NiGeO3 in R-3, rhombohedral by r²SCAN => net magnetic moment 0.00 μB/atom
AsCl3 (arsenous chloride) in P212121, orthorhombic, (102) face by r2SCAN+rVV10 => surface energy 0.13 J/m2
AuGa in Pnma, (100) surface by PBEsol => surface energy 1.01 J/m2
Co4GaSn3 in R3, rhombohedral by r²SCAN => shear modulus 62 GPa, Young's modulus 162 GPa
NbAg2(21-30) surface in P6/mmm, hexagonal by r²SCAN => work function 4.73 eV
ZrTiMo in Imma, orthorhombic by PBEsol+DMFT at 600 K with a fixed double counting => magnetic ions' share of the states at the poorer edge of the gap by DMFT, taken as 0 if there is no gap or a wide band sets it 0.00 %
Y3AlN2 in P63/mmc by r²SCAN => formation energy -1.36 eV/atom
TiMnPt2 in P4/mmm, (212) surface by r²SCAN => work function 4.29 eV